Calculated properties

## 6H-ZnS, neutral zinc interstitial (Znᵢ), 36-site supercell
DFT (PBE) results
maximum change in position of a host atom: 0.140 Å

## ordered W₀.₅Mo₀.₅N (P6₃/mmc, No. 194), neutral oxygen interstitial (Oᵢ), 32-site supercell
DFT (PBE) results
maximum change in position of a host atom: 0.318 Å

## Be4Se3S (P-43m), neutral O interstitial, 64-atom cell
r2SCAN meta-GGA results
maximum change in position of a host atom: 0.650 Å

## monoclinic ZrO₂, neutral zirconium interstitial (Zrᵢ), 24-site supercell
DFT (PBE) results
maximum change in position of a host atom: 0.334 Å

## LaTaO₄ (Cmc2₁, No. 36), neutral hydrogen interstitial (Hᵢ), 24-site supercell
DFT (PBEsol) results
maximum change in position of a host atom: 0.649 Å

## orthorhombic MgSiN2 (Pna21), neutral Mg interstitial, 32-atom cell
DFT (PBEsol) results
maximum change in position of a host atom: 1.523 Å

## ordered Sn₀.₇₅Si₀.₂₅ (P-4m2, No. 115), neutral tin interstitial (Snᵢ), 32-site supercell
DFT (PBE) results
maximum change in position of a host atom: 2.946 Å

## GaAs (P3m1, No. 156), neutral oxygen interstitial (Oᵢ), 36-site supercell
DFT (PBEsol) results
maximum change in position of a host atom: 0.472 Å

## La₂Y₂Lu₂O₉ (P3m1, No. 156), neutral copper interstitial (Cuᵢ), 45-site supercell
DFT (PBE) results
maximum change in position of a host atom: 0.614 Å

## HfMoC (Pnma), neutral Hf interstitial, 24-atom cell
DFT (PBE) results
maximum change in position of a host atom: 0.709 Å

## ordered Zr₀.₅Ti₀.₅N (R-3m, No. 166), neutral boron interstitial (Bᵢ), 32-site supercell
DFT (PBEsol) results
maximum change in position of a host atom: 1.345 Å

## GaAlP2 (P-4m2), neutral H interstitial, 32-atom cell
DFT (PBEsol) results
maximum change in position of a host atom: 0.876 Å

## ordered Si₀.₅Ge₀.₅ (Cm, No. 8), neutral silicon interstitial (Siᵢ), 36-site supercell
DFT (PBEsol) results
maximum change in position of a host atom: 0.189 Å

## cubic Sc₂O₃ (Ia-3, No. 206), neutral scandium interstitial (Scᵢ), 40-site supercell
DFT (PBEsol) results
maximum change in position of a host atom: 0.605 Å

## SnGe7 (P-43m), neutral O interstitial, 32-atom cell
DFT (PBE) results
maximum change in position of a host atom: 0.468 Å

## W, neutral nitrogen interstitial (Nᵢ), 32-site supercell
DFT (PBE) results
maximum change in position of a host atom: 0.341 Å